Computed values

crystal	space group	method	volume [Å^3/atom]
RbFe4Nb3O12	P1	r²SCAN+U	13
ZnCoSnSe₄	I4̄2m	r2SCAN meta-GGA	25